First-principles data

Ni5Cu3In4 in P3m1, point defect Pb_In (next to 3 Cu, 3 In and 8 Ni), 1 out of 12 by BEEF-vdW -> electronic density of states near the Fermi level (within about 0.4 eV) 0.552 states/eV per atom
RuNiCuAl2 in I4mm, (100) slab, slab thickness = 5.9 Å by HSE06 -> work function 4.06 eV